Calculated properties

When the gas-phase reaction GeCl3(OMe) → GeHCl3 + HCHO is calculated with PBE0-D3(BJ) (remark: not checked against measurements), the single-step barrier height in enthalpy at 298 K is 282.5 kJ/mol and the ΔS^‡ for one step at 298 K, 1 bar is -11 J/(mol K).
We ran ωB97M-V//ωB97X-D3(BJ) on Al(CH$_{3}$)$_{3}$ + CH$_{3}$CH(CH$_{3}$)OH → Al(CH$_{3}$CH(CH$_{3}$)O)(CH$_{3}$)$_{2}$ + CH$_{4}$ (protonolysis, gas phase) (remark: this method missed its lab check on activation energies) and found that its activation enthalpy at 298 K relative to the separated reactants on the singlet surface is -24.5 kJ/mol.
When the vapor-phase conversion of WCl$_{6}$ and Al(C$_{2}$H$_{5}$)$_{3}$ into W(C$_{2}$H$_{5}$)Cl$_{5}$ and Al(C$_{2}$H$_{5}$)$_{2}$Cl by exchange of ligands is calculated with PW6B95-D3(BJ)//ωB97X-D3(BJ) (remark: not checked against measurements), the activation enthalpy at 298 K relative to the separated reactants on the singlet surface is 38.6 kJ/mol.
When the gas-phase reaction AlH2(NEtMe) → AlH + HNEtMe is calculated with PBE0-D3(BJ) (remark: not checked against measurements), the single-step barrier height in enthalpy at 298 K is 264.2 kJ/mol and the ΔS^‡ for one step at 298 K, 1 bar is -2 J/(mol K).
We ran CCSD(T)//PBE0-D3(BJ) on the gas-phase reaction CoCp(cod) + NH3 → Co(NH2)(cod) + CpH (cod: 1,5-cyclooctadiene) (remark: not checked against measurements; the saddle lies below the separated products; the products need a change of spin; the barrier from the reactants' complex may be much higher) and found that its apparent enthalpy barrier of the single step at 298 K, relative to infinitely separated reactants is 225.6 kJ/mol.
We ran r²SCAN-D4//ωB97X-D3(BJ) on the gas-phase oxygen transfer Pt(CH3)2(cod) + N2O → PtO(CH3)2(cod) + N2 (cod: 1,5-cyclooctadiene) (remark: the same calculation in ωB97M-V missed its lab check on activation energies) and found that its activation enthalpy at 298 K relative to the separated reactants on the singlet surface is 182.7 kJ/mol.
When the gas-phase abstraction Ir(EtCp)(chd) + H → Ir(cyclo[C(CHCH3)CHCHCHCH])(chd) + H2 (chd: 1,3-cyclohexadiene) is calculated with r²SCAN-D4//ωB97X-D3(BJ) (remark: the same calculation in ωB97M-V missed its lab check on activation energies), the activation enthalpy at 298 K relative to the separated reactants on the doublet surface is -10.3 kJ/mol.
When the gas-phase reaction Al(C2H5)2(hfac) → AlH(C2H5)(hfac) + C2H4 (hfac: hexafluoroacetylacetonate) is calculated with RPBE//PBE0-D3(BJ) (remark: the same calculation in ωB97M-V missed its lab check on main-group barriers), the activation enthalpy of an individual reaction step at 298 K is 193.2 kJ/mol.
When the gas-phase reaction Ru(C2H5)Cp(CO) + Si(OOH)(OSiH3)3 → RuH(OOSi(OSiH3)3)(C2H5)Cp(CO) (second reactant: a molecular model of a hydroperoxide; surface modeled: silica) is calculated with r²SCAN-D4//ωB97X-D3(BJ) (remark: not checked against measurements), the activation enthalpy at 298 K relative to the separated reactants on the singlet surface is 22.1 kJ/mol.
When the gas-phase oxidative addition Rh(C2H4)(acac) + CH3CH2I → Rh(C2H4)(C2H5)(acac)I (acac: acetylacetonate) is calculated with ωB97M-V//ωB97X-D3(BJ) (remark: this method missed its lab check on activation energies; backside and radical paths weren't searched), the activation enthalpy at 298 K relative to the separated reactants on the singlet surface is -20.4 kJ/mol.
We ran optB88-vdW//PBE0-D3(BJ) on the gas-phase reaction Al(C2H5)Cl2 → AlHCl2 + C2H4 (remark: the same calculation in ωB97M-V missed its lab check on main-group barriers) and found that its activation enthalpy of an individual reaction step at 298 K is 135.8 kJ/mol.
We ran PBE0-D3(BJ)//ωB97X-D3(BJ) on the addition channel of the gas-phase VOCl$_{3}$ + CH$_{3}$OH reaction leading to V(CH$_{3}$O)(OH)Cl$_{3}$ (remark: not checked against measurements) and found that its activation enthalpy at 298 K relative to the separated reactants on the singlet surface is 106.7 kJ/mol.
When the gas-phase reaction SbBr3 + H2O → SbBr2(OH) + HBr is calculated with r²SCAN-D4//PBE0-D3(BJ) (remark: not checked against measurements; the saddle lies below the separated products; the barrier from the reactants' complex may be much higher), the apparent enthalpy barrier of the single step at 298 K, relative to infinitely separated reactants is 34.6 kJ/mol.
When the gas-phase reaction Pb(OEt)4 → PbH(OEt)3 + MeCHO is calculated with ωB97M(2)//PBE0-D3(BJ) (remark: not checked against measurements), the single-step barrier height in enthalpy at 298 K is 182.3 kJ/mol.
We ran ωB97M-V//ωB97X-D3(BJ) on the gas-phase reaction Si(CH3)2(N(CH3)2)2 + SiH3NHSiH3 → Si(CH3)2(N(CH3)2)(N(SiH3)2) + HN(CH3)2 (second reactant: a molecular model of an imide bridge; surface modeled: silicon nitride) (remark: not checked against measurements) and found that its activation enthalpy at 298 K relative to the separated reactants on the singlet surface is 100.4 kJ/mol.
When the gas-phase reaction SnMe3(OiPr) → SnHMe3 + Me2CO is calculated with ωB97M(2)//PBE0-D3(BJ) (remark: not checked against measurements), the single-step barrier height in enthalpy at 298 K is 199.2 kJ/mol.
When the gas-phase reaction PH2(tBu) + HF → PH(tBu)F + H2 is calculated with CCSD(T)//PBE0-D3(BJ) (remark: not checked against measurements; the barrier from the reactants' complex may be much higher), the apparent enthalpy barrier of the single step at 298 K, relative to infinitely separated reactants is 251.5 kJ/mol.
When the gas-phase reaction Pt(acac)2 → Pt(acac)(CH3) + CH3C(O)CHCO (acac: acetylacetonate) is calculated with RPBE//PBE0-D3(BJ) (remark: the same calculation in ωB97M-V missed its lab check on main-group barriers; the saddle lies below the separated products; a bond opens before this saddle, over an unknown barrier), the activation enthalpy of an individual reaction step at 298 K is 169.3 kJ/mol.
We ran ωB97M(2)//PBE0-D3(BJ) on the gas-phase reaction In(tBu)Cl2 → InHCl2 + Me2C=CH2 (remark: not checked against measurements) and found that its single-step barrier height in enthalpy at 298 K is 211.0 kJ/mol.
When the gas-phase reaction SiMe3(OiPr) → SiHMe3 + Me2CO is calculated with r²SCAN-D4//PBE0-D3(BJ) (remark: not checked against measurements), the single-step barrier height in enthalpy at 298 K is 274.3 kJ/mol.
We ran r²SCAN-D4//ωB97X-D3(BJ) on the gas-phase insertion Ti(CH3)Cl3 + SiH2 → Ti(SiH2CH3)Cl3 (remark: the same calculation in ωB97M-V missed its lab check on activation energies) and found that its activation enthalpy at 298 K relative to the separated reactants on the singlet surface is -8.9 kJ/mol.
When the gas-phase reaction BMe2(NMe2) → BHMe2 + MeN=CH2 is calculated with CCSD(T)//PBE0-D3(BJ) (remark: not checked against measurements), the single-step barrier height in enthalpy at 298 K is 246.7 kJ/mol.
When the gas-phase protolysis Ni(CH2CHCH2)Cp + N2H4 → Ni(NH2NH)Cp + CH3CHCH2 is calculated with ωB97M-V//ωB97X-D3(BJ) (remark: this method missed its lab check on activation energies), the activation enthalpy at 298 K relative to the separated reactants on the singlet surface is 75.1 kJ/mol.
We ran optB88-vdW//PBE0-D3(BJ) on the gas-phase reaction Zn(N(CH3)2)(C2H5) → ZnH(C2H5) + CH3NCH2 (remark: the same calculation in ωB97M-V missed its lab check on main-group barriers) and found that its activation enthalpy of an individual reaction step at 298 K is 158.7 kJ/mol.
We ran PBE0-D3(BJ)//ωB97X-D3(BJ) on the gas-phase formation of CH$_{3}$N(CH$_{3}$)SiH$_{2}$SiH$_{3}$ and SiH$_{4}$ from SiH$_{3}$N(CH$_{3}$)$_{2}$ and Si$_{2}$H$_{6}$ by silylation (remark: not checked against measurements) and found that its activation enthalpy at 298 K relative to the separated reactants on the singlet surface is 196.3 kJ/mol.
When NbF$_{5}$ + CH$_{3}$CH(CH$_{3}$)OH → Nb(CH$_{3}$CH(CH$_{3}$)O)F$_{4}$ + HF (protonolysis, gas phase) is calculated with PBE0-D3(BJ)//ωB97X-D3(BJ) (remark: the same calculation in ωB97M-V missed its lab check on activation energies; the saddle lies below the separated products), the activation enthalpy at 298 K relative to the separated reactants on the singlet surface is -10.2 kJ/mol.
We ran r²SCAN-D4//ωB97X-D3(BJ) on the gas-phase reaction Si(CH3)3(NHSi(CH3)3) + Si(CH3)(OSiH3)3 → Si(CH3)4 + Si(CH3)3(NHSi(OSiH3)3) (second reactant: a molecular model of a methyl; surface modeled: a low-k organosilicate) (remark: not checked against measurements) and found that its activation enthalpy at 298 K relative to the separated reactants on the singlet surface is 232.8 kJ/mol.
We ran PW6B95-D3(BJ)//ωB97X-D3(BJ) on the gas-phase silylation MoH2Cp2 + SiH4 → MoH(SiH3)Cp2 + H2 (remark: not checked against measurements) and found that its activation enthalpy at 298 K relative to the separated reactants on the singlet surface is 182.6 kJ/mol.
When the gas-phase formation of SiHCl$_{2}$OCHO and H$_{2}$ from SiH$_{2}$Cl$_{2}$ and HCOOH by protonolysis is calculated with CCSD(T)//ωB97X-D3(BJ) (remark: the same calculation in ωB97M-V missed its lab check on activation energies), the activation enthalpy at 298 K relative to the separated reactants on the singlet surface is 95.8 kJ/mol.
When the gas-phase reaction CH2CHOH → CH2CO + H2 is calculated with CCSD(T)//PBE0-D3(BJ) (remark: the same calculation in ωB97M-V missed its lab check on main-group barriers), the activation enthalpy of an individual reaction step at 298 K is 356.7 kJ/mol.
When the gas-phase reaction ScBr3 + H2O → ScBr2(OH) + HBr is calculated with r²SCAN-D4//PBE0-D3(BJ) (remark: not checked against measurements; the saddle lies below the separated products; the reactants first form a complex; the barrier from the reactants' complex may be much higher), the apparent enthalpy barrier of the single step at 298 K, relative to infinitely separated reactants is -24.7 kJ/mol.
When the gas-phase reaction SiH2F2 → SiHF + HF is calculated with ωB97M-V//PBE0-D3(BJ) (remark: this method missed its lab check on main-group barriers), the activation enthalpy of an individual reaction step at 298 K is 364.5 kJ/mol.